DFT results

[r2SCAN+rVV10] bare amorphous InGaZnO4 substrate, surface O atom (bonded to Ga, and to W of the adsorbate; 0.2 Å below the adsorbate-free surface's top heavy atom) beside intact adsorbed WF6, adsorbate coverage of 0.86 per nm² (remark: one small patch, and a learned potential made the glass; partly dissociated, with a bond stretched by over 18%; a bond of the surface opens): bonded O–Ga distance = 1.86 Å, O(surface)-W(adsorbate) bond distance = 1.79 Å